Simulation summary

Task: estimate the GGA-PBEsol result for MoRu2Si in P4/mmm.
Answer: c13 230.7 GPa, c33 425.4 GPa, c44 164.3 GPa, polycrystalline Poisson's ratio ν (Hill average) 0.285, polycrystalline longitudinal sound velocity 6.977 km s⁻¹ and transverse wave speed c_T in a polycrystalline solid 3.822 km s⁻¹

Q: What does GGA-PBEsol give for Al2SnTe in I-42d?
A: The c13 is 34.16 GPa, the c33 is 67.88 GPa, the c44 is 29.22 GPa, the polycrystalline Poisson's ratio ν (Hill average) is 0.282, the polycrystalline longitudinal sound velocity is 4.285 km s⁻¹ and the transverse wave speed c_T in a polycrystalline solid is 2.361 km s⁻¹.

Task: estimate the GGA-PBEsol result for BSiAsN4 in R3, rhombohedral.
Answer: c13 104.8 GPa, c33 307.8 GPa, c44 20.22 GPa and polycrystalline Poisson's ratio ν (Hill average) 0.351

Q: What does HSE06 give for Nb2Ru in I4/mmm, tetragonal?
A: The c13 is 155.1 GPa, the c33 is 372.7 GPa, the c44 is 74.37 GPa, the polycrystalline Poisson's ratio ν (Hill average) is 0.364, the polycrystalline longitudinal sound velocity is 5.866 km s⁻¹ and the transverse wave speed c_T in a polycrystalline solid is 2.711 km s⁻¹.

Task: estimate the r²SCAN result for Ti2Pt in I4/mmm, tetragonal.
Answer: c13 135.4 GPa, c33 227.8 GPa, c44 101.3 GPa, polycrystalline Poisson's ratio ν (Hill average) 0.302, polycrystalline longitudinal sound velocity 5.253 km s⁻¹ and transverse wave speed c_T in a polycrystalline solid 2.799 km s⁻¹

Q: What does SOGGA11 give for Mg2SeTe in R-3m?
A: The c13 is 39.22 GPa, the c33 is 102.6 GPa, the c44 is 41.79 GPa, the polycrystalline Poisson's ratio ν (Hill average) is 0.244, the polycrystalline longitudinal sound velocity is 4.898 km s⁻¹ and the transverse wave speed c_T in a polycrystalline solid is 2.849 km s⁻¹.

Q: What does GGA-PBEsol give for SrLa2Cu in P4mm, tetragonal?
A: The c13 is 16.88 GPa, the c33 is 41.47 GPa, the c44 is 18.02 GPa, the polarization-averaged intraband plasma energy is 3.356 eV, the ω_p (basal plane) is 3.473 eV and the Drude plasma energy ħω_p along the c axis is 3.110 eV.

Q: What does GGA-PBEsol give for Ga2Al2BP5 in R3m, rhombohedral?
A: The c13 is 49.16 GPa, the c33 is 205.1 GPa, the c44 is 47.30 GPa, the polycrystalline Poisson's ratio ν (Hill average) is 0.262, the Vickers hardness (empirical model) is 7.984 GPa and the polycrystalline longitudinal sound velocity is 7.135 km s⁻¹.

Task: estimate the GGA-PBEsol result for TiCoPtGa in I-4m2.
Answer: c13 166.8 GPa, c33 322.1 GPa, c44 83.29 GPa and polycrystalline Poisson's ratio ν (Hill average) 0.343

Q: What does GGA-PBEsol give for YCoSi in P4/nmm, tetragonal?
A: The c13 is 84.75 GPa, the c33 is 108.1 GPa, the c44 is 63.86 GPa, the maximum local spin moment is 0.037 μB, the polycrystalline Poisson's ratio ν (Hill average) is 0.273 and the polycrystalline longitudinal sound velocity is 5.481 km s⁻¹.

Task: estimate the GGA-PBEsol result for Ag2MgSnCl6 in R3.
Answer: c13 37.91 GPa, c33 51.17 GPa, c44 10.08 GPa, polycrystalline Poisson's ratio ν (Hill average) 0.409, polycrystalline longitudinal sound velocity 3.715 km s⁻¹ and transverse wave speed c_T in a polycrystalline solid 1.456 km s⁻¹

Task: estimate the GGA-PBEsol result for BeZn5Se6 in P3m1, trigonal.
Answer: c13 38.23 GPa, c33 135.0 GPa, c44 25.35 GPa, polycrystalline Poisson's ratio ν (Hill average) 0.303, polycrystalline longitudinal sound velocity 4.521 km s⁻¹ and transverse wave speed c_T in a polycrystalline solid 2.401 km s⁻¹

Task: estimate the GGA-PBEsol result for Ru3Ni in P-6m2, hexagonal.
Answer: c13 171.7 GPa, c33 563.1 GPa, c44 129.6 GPa, polarization-averaged intraband plasma energy 6.522 eV, ω_p (basal plane) 6.974 eV and Drude plasma energy ħω_p along the c axis 5.506 eV

Task: estimate the HISS+SOC result for LiAgZnSiSe4 in I-4.
Answer: c13 37.20 GPa, c33 69.61 GPa, c44 21.93 GPa, polycrystalline Poisson's ratio ν (Hill average) 0.319, polycrystalline longitudinal sound velocity 4.060 km s⁻¹ and transverse wave speed c_T in a polycrystalline solid 2.093 km s⁻¹

Task: estimate the GGA-PBEsol result for Ti2GaSn in I-4m2.
Answer: c13 47.36 GPa, c33 239.8 GPa, c44 58.15 GPa, polarization-averaged intraband plasma energy 3.579 eV, ω_p (basal plane) 3.549 eV and Drude plasma energy ħω_p along the c axis 3.638 eV

Task: estimate the r²SCAN result for MgPbP2 in I-42d, tetragonal.
Answer: c13 44.60 GPa, c33 77.16 GPa, c44 35.65 GPa, polycrystalline Poisson's ratio ν (Hill average) 0.300, polycrystalline longitudinal sound velocity 4.381 km s⁻¹ and transverse wave speed c_T in a polycrystalline solid 2.340 km s⁻¹

Task: estimate the LDA result for Sc2H2IBr3 in P3m1.
Answer: c13 10.38 GPa, c33 41.90 GPa, c44 8.79 GPa and polycrystalline Poisson's ratio ν (Hill average) 0.251

Q: What does HSE06 give for PbCdSnSe3 in P3m1?
A: The c13 is 41.69 GPa, the c33 is 79.76 GPa, the c44 is 21.43 GPa, the polycrystalline Poisson's ratio ν (Hill average) is 0.336, the polycrystalline longitudinal sound velocity is 3.441 km s⁻¹ and the transverse wave speed c_T in a polycrystalline solid is 1.710 km s⁻¹.

Task: estimate the GGA-PBEsol result for CsNaSeF6 in P312.
Answer: c13 13.50 GPa, c33 26.08 GPa, c44 9.80 GPa, polycrystalline Poisson's ratio ν (Hill average) 0.331, polycrystalline longitudinal sound velocity 3.080 km s⁻¹ and transverse wave speed c_T in a polycrystalline solid 1.549 km s⁻¹

Q: What does GGA-PBEsol give for IrCu2Al in I4/mmm, tetragonal?
A: The c13 is 165.7 GPa, the c33 is 243.7 GPa, the c44 is 78.13 GPa, the polarization-averaged intraband plasma energy is 5.809 eV, the ω_p (basal plane) is 5.602 eV and the Drude plasma energy ħω_p along the c axis is 6.203 eV.

Task: estimate the GGA-PBEsol result for CsLaSeTe in R3m.
Answer: c13 20.22 GPa, c33 51.73 GPa, c44 18.36 GPa, polycrystalline Poisson's ratio ν (Hill average) 0.270, polycrystalline longitudinal sound velocity 3.168 km s⁻¹ and transverse wave speed c_T in a polycrystalline solid 1.778 km s⁻¹

Task: estimate the r²SCAN result for BaLa2ZrO6 in R3, rhombohedral.
Answer: c13 66.47 GPa, c33 110.1 GPa, c44 34.88 GPa, polycrystalline Poisson's ratio ν (Hill average) 0.337, polycrystalline longitudinal sound velocity 5.161 km s⁻¹ and transverse wave speed c_T in a polycrystalline solid 2.557 km s⁻¹

Q: What does GGA-PBEsol give for Sc2GeS in R-3m?
A: The c13 is 67.90 GPa, the c33 is 148.0 GPa, the c44 is 77.89 GPa, the polycrystalline Poisson's ratio ν (Hill average) is 0.299, the polycrystalline longitudinal sound velocity is 5.799 km s⁻¹ and the transverse wave speed c_T in a polycrystalline solid is 3.107 km s⁻¹.

Q: What does GGA-PBEsol give for MoCuNi2 in I-4m2, tetragonal?
A: The c13 is 210.6 GPa, the c33 is 287.5 GPa, the c44 is 122.8 GPa, the polarization-averaged intraband plasma energy is 3.620 eV, the ω_p (basal plane) is 4.251 eV and the Drude plasma energy ħω_p along the c axis is 1.785 eV.